Computed values

r²SCAN run on 8H-SZn (remark: signs depend on the cell's orientation) finished: ionic part of the EO coefficient r33 = -0.51 pm/V, ionic part of the EO coefficient r13 = 0.27 pm/V, ionic part of the EO coefficient r51 = 0.27 pm/V
r²SCAN+SOC run on CuGaSe3Zn (Cm, #8), conduction electrons (remark: The undoped crystal's own electrons and holes change the coefficient by 10 μV/K or more up to 10¹⁸ per cm³ at 600 K and up to 10¹⁸ at 900 K, and the second set's often at heavier doping and lower temperature too. Those values hang on the gap, and on giving electrons and holes the same relaxation time. r2SCAN usually makes a gap too narrow. HSE06 gives these bands a gap of 1.17 eV) finished: absolute Seebeck coefficient S(T = 300 K) at doping level N = 1e+18 cm⁻³ = -198 μV K⁻¹, absolute Seebeck coefficient S(T = 300 K) at doping level N = 1e+19 cm⁻³ = -67 μV K⁻¹, absolute Seebeck coefficient S(T = 300 K) at doping level N = 1e+20 cm⁻³ = -30 μV K⁻¹